Compound & Space group & System & Functional & Remark & Result & observed \\
\hline
Ca$_{2}$Cd$_{4}$Zn$_{3}$Ga & P-4m2 & - & r2SCAN meta-GGA & - & E$_{f}$ -0.2 eV per atom & - \\
zinc telluride & P6$_{3}$mc & +2% (0001) biaxial strain & r2SCAN meta-GGA & - & calculated energy band gap 1.6 eV & unstrained ZnTe (F-43m): band gap 2.2 eV (approximate) \\
Ta$_{8}$V & I4/mmm & - & DFT (PBEsol) & - & average volume per atom 17 Å3/atom & - \\
InGaB$_{2}$As$_{4}$ & P1 & - & r2SCAN meta-GGA & doubtful & m$_{e}$* 0.15 mₑ & - \\